Simulation summary

With DFT (PBEsol), we obtain for the (110) NiRhMo2 surface (space group Pmmm, no. 47) (slab thickness = 11.0 Å) a density of states within about 0.2 eV of the Fermi energy of 1.019 states/eV per atom.
With hybrid DFT (HSE06), we obtain for Ca4TeSF4 (space group Cmmm, no. 65) (remark: doubtful) an electron effective mass m* of 1.13 m0.
With DFT (PBEsol), we obtain for Zn3AuIr2 (space group P4/mmm, no. 123) a density of states within about 0.2 eV of the Fermi energy of 0.297 states/eV per atom.
With HSE12s, we obtain for the (10-10) MnBaP2Se8 surface (space group P-3, no. 147) (slab thickness = 10.5 Å) a calculated electronic band gap of 0.44 eV.